Computed values

Sc3VCo4 [R-3m], on the lattice of Sc3VRu4; PBEsol+DMFT; calculated band gap: 0.0 eV